{"formula": "GaAl intermetallic", "sg": "Aem2", "case": "lead replacing gallium, 1 in 16", "xc": "DFT-PBE", "density of electronic states g(E) within roughly 0.4 eV on either side of the Fermi level [states/eV per atom]": 0.277}
{"formula": "Zr2CSn MAX phase", "sg": "P63/mmc", "case": "neutral Sn vacancy, 32-atom cell", "xc": "DFT (r2SCAN)", "density of electronic states g(E) within roughly 0.4 eV on either side of the Fermi level [states/eV per atom]": 0.434}
{"formula": "La₂Sb (lanthanum antimonide)", "sg": "I4/mmm", "case": "neutral interstitial hydrogen, 30-atom cell", "xc": "DFT-PBEsol", "density of electronic states g(E) within roughly 0.4 eV on either side of the Fermi level [states/eV per atom]": 1.065}
{"formula": "ZrTi₃N₄ (zirconium titanium nitride)", "sg": "Cmmm", "case": "neutral interstitial boron, 32-atom cell", "xc": "DFT (r2SCAN)", "density of electronic states g(E) within roughly 0.4 eV on either side of the Fermi level [states/eV per atom]": 0.364}
{"formula": "Al₂Cu intermetallic", "sg": "P3̄m1", "case": "zinc replacing aluminum, 12.5% Zn", "xc": "DFT-PBEsol", "density of electronic states g(E) within roughly 0.4 eV on either side of the Fermi level [states/eV per atom]": 0.287}
{"formula": "TiNbC₂ (titanium niobium carbide)", "sg": "R3̄m", "case": "zirconium replacing titanium, 1 in 7", "xc": "DFT-PBE", "density of electronic states g(E) within roughly 0.4 eV on either side of the Fermi level [states/eV per atom]": 0.317}
{"formula": "Pt", "xc": "DFT-PBEsol", "remark": "doubtful", "density of electronic states g(E) within roughly 0.4 eV on either side of the Fermi level [states/eV per atom]": 1.485}
{"formula": "MoW3Ge4Si4", "sg": "I4mm", "xc": "rev-vdW-DF2", "density of electronic states g(E) within roughly 0.4 eV on either side of the Fermi level [states/eV per atom]": 0.205}